Sc2RhZn (Fm-3m), (110) surface, 6.9 Å film by WC → workfunction 3.63 eV
BaRhO6I (P312), (11-20) surface, 5.2 Å film by r2SCAN → ⟨d<sub>NN</sub>⟩ 1.916 Å, geometric slab thickness excluding atomic radii 4.214 Å, shortest interatomic distance d<sub>min</sub> 1.775 Å
NbW<sub>3</sub>S<sub>3</sub>Se<sub>5</sub> (Cm), neutral W vacancy (V<sub>W</sub>) (site 2 of 3), 24-atom cell, from the pure elements by HSE06+D3(BJ) (remark: doubtful: it includes the strain energy of another functional's geometry) → ΔE<sub>f</sub> 4.09 eV
CdSnS<sub>2</sub> (P6<sub>3</sub>mc), (11-20) face, 4.0 Å film by r2SCAN → surface energy σ 0.22 J m⁻²
CaY<sub>4</sub>Rh<sub>5</sub> (P4/mmm), (110) face, 9.6 Å film by HSE06 → theoretical E<sub>g</sub> 0.00 eV
ordered Sr<sub>0.25</sub>Ca<sub>0.75</sub>Se (Pm-3m) by PBEsol → mean atomic volume 26.6 A^3/atom
NiAs-type TiSe (P6<sub>3</sub>/mmc), Cd at the Ti position (Cd<sub>Ti</sub>), 1 in 18 by PET-MAD-S 1.6 (machine-learned potential) → energy of substitution 2.10 eV
LaAgCuGe<sub>2</sub> (I-4m2), (100) face, 8.5 Å film by vdW-DF3-opt2 → electronic DOS in a window of about ±0.2 eV centered on the Fermi energy 0.546 states/eV per atom
Ge3Si (Pmc21), (010) surface, 6.9 Å film, hydrogen-capped by LDA → ionization potential 4.56 eV
orthorhombic SiSe<sub>2</sub>, Cu at the Si position (Cu<sub>Si</sub>), 1 in 12 by r2SCAN+D3(BJ)-ATM (remark: doubtful: it includes the strain energy of another functional's geometry) → energy of substitution 3.07 eV
ordered K<sub>0.5</sub>Na<sub>0.5</sub>TlO (Cm), Pb at the Tl position (Pb<sub>Tl</sub>) (site 1 of 2), 1 in 12 by WC (remark: doubtful: it includes the strain energy of another functional's geometry) → energy of substitution 0.37 eV
tetragonal perovskite BaTiO<sub>3</sub> by GW (G0W0 from r2SCAN) → theoretical largest energy gap near the Fermi level 3.434 eV, theoretical energy gap between occupied and unoccupied states 3.434 eV [lab value: band gap = 3.2 eV (tetragonal)]
La<sub>3</sub>Mn<sub>2</sub>N<sub>5</sub> (Immm), (100) face, 7.2 Å film by PET-OMat-S (machine-learned potential) (remark: not the ground state) → surface energy σ 1.25 J m⁻²
InGa<sub>5</sub>N<sub>5</sub>As (Cm), Si at the Ga position (Si<sub>Ga</sub>) (site 2 of 5), 1 in 15 by PBEsol → energy of substitution -0.04 eV
MoRu<sub>5</sub> (Amm2), W at the Mo position (W<sub>Mo</sub>), 1 in 6 by r2SCAN → electronic DOS in a window of about ±0.4 eV centered on the Fermi energy 0.836 states/eV per atom
LuScCu<sub>2</sub>O<sub>2</sub>SeS (Imm2) by PBEsol → formation energy from the elements -1.94 eV/atom
LaZnSi (I-4m2), (100) face, 4.2 Å film by MACE-MPA-0 (machine-learned potential) → surface energy σ 1.03 J m⁻²
Sr<sub>2</sub>PdGa<sub>3</sub> (P-6m2), neutral interstitial H (H<sub>i</sub>), 24-atom cell, from the pure elements by r2SCAN → ΔE<sub>f</sub> -0.30 eV
Ca2Al2O5 (Ima2), Ta substituting for Ca, 1 in 8 by r2SCAN → theoretical largest energy gap near the Fermi level 2.451 eV, theoretical energy gap between occupied and unoccupied states 1.214 eV
Ni<sub>8</sub>Sb (I4/mmm), (101) face, 12.9 Å film by HSE12s → electronic DOS in a window of about ±0.2 eV centered on the Fermi energy 0.219 states/eV per atom, spin polarisation near the Fermi level -5.20 %, highest spin moment of any atom 0.979 Bohr magnetons
AgBC4N4 (P-43m), Ti substituting for Ag, 1 in 4 by r2SCAN (remark: doubtful) → highest spin moment of any atom 1.249 Bohr magnetons
ordered Cd<sub>0.125</sub>Zn<sub>0.875</sub>O (P3m1), neutral interstitial O (O<sub>i</sub>), 48-atom cell, from the pure elements by r2SCAN+D4 → ΔE<sub>f</sub> 1.39 eV
ordered Mg<sub>0.5</sub>Zn<sub>0.5</sub>O (Pmmn) by HSE06 → theoretical E<sub>g</sub> 4.12 eV [lab value: Mg0.5Zn0.5O (alloy): band gap = 4.5 eV (film)]
Co2AuSn4 (R-3m), (0001) surface, 9.0 Å film by PBEsol+DMFT → theoretical E<sub>g</sub> 0.00 eV